First-principles data

Calculations on Mo(C6H6)2 adsorbed on a full inhibitor layer of acetic acid (bound by AcOH → C2H3O2* + ½ H2; 5.6 per nm²), less one molecule per cell, on clean TiN(100) surface (slab cell with a surface area of 1.78 nm²) with rev-vdW-DF2//r2SCAN+rVV10 (remark: not checked against measurements; a structure isn't fully relaxed) yield an energy of molecular adsorption, with negative values meaning bound of -0.85 eV.

Calculations on the aqueous half-reaction [Cu(C5H7O2)(H2O)4]⁺ + e⁻ ⇌ [Cu(C5H7O2)(H2O)] + 3 H2O (ligand, in any protonation state: acetylacetonate) with PBE0-D3(BJ)/SMD//B3LYP-D4 with 12 explicit outer waters (remark: the method's mean absolute error on like measurements is 0.19 V) yield a standard reduction potential vs. SHE of 0.06 V.

With r2SCAN+rVV10, we obtain for a 6-atom Cu cluster on monolayer 1T-PtSe2 (lowest heaped or upright form) a r_min(Cu-Cu) within the cluster of 2.35 angstrom, a shortest distance to a surface Se atom of 2.37 angstrom, a total Bader charge of the cluster of 0.74 e, a net Hirshfeld spin moment of the cluster of 0.0 μ_B and a binding energy of the cluster to the surface, relative to the free cluster in the same frozen geometry (positive if bound) of 4.42 eV.

With a collision-limit estimate on r2SCAN-D4//PBE0-D3(BJ), we obtain for the gas-phase reaction [Zn(NiPr2)2]2 → 2 Zn(NiPr2)2 (remark: not checked against measurements; at the collision or kT/h limit) an upper bound on log10(k∞/s⁻¹) at 200 °C of 13.0.